| crystal | symmetry | system | functional | surface formation energy [J m⁻²] |
|---|---|---|---|---|
| hexagonal intermetallic La$_{6}$IrSn$_{2}$ (10-10) | P-62m, hexagonal | film thickness 22.0 Å | PBEsol | 0.9 |